Calculated properties

1. ZrTi2Cu [P4/mmm]: r²SCAN D(E) averaged from about 0.2 eV below to about 0.2 eV above EF 0.948 states/eV per atom, avg. Fermi velocity vF 2.148 10⁵ m/s, Drude plasma energy ħω_p averaged over directions 2.816 eV, in-plane Drude plasma frequency 3.185 eV, intraband plasma energy for polarisation parallel to the c axis 1.873 eV, direction-averaged resistivity scaling figure of merit (ρ0λ) 17.82 10⁻¹⁶ Ω m²
2. Ti3Zn2Ga [P4/mmm], -0.75% biaxial strain in the (001) plane: HSE06 D(E) averaged from about 0.2 eV below to about 0.2 eV above EF 0.682 states/eV per atom, strain energy per atom 0.881 meV atom⁻¹, mean in-plane stress σ∥ (positive = tensile) -1.425 GPa
3. Ge1 Y1 Zn2 [P4/mmm, #123]: r2SCAN+rVV10 D(E) averaged from about 0.2 eV below to about 0.2 eV above EF 0.264 states/eV per atom, avg. Fermi velocity vF 9.718 10⁵ m/s
4. FeB-type titanium monosilicide [Pnma, #62], -0.5% biaxial strain in the (001) plane: r²SCAN D(E) averaged from about 0.2 eV below to about 0.2 eV above EF 0.276 states/eV per atom, strain energy per atom 0.816 meV atom⁻¹, mean in-plane stress σ∥ (positive = tensile) -1.713 GPa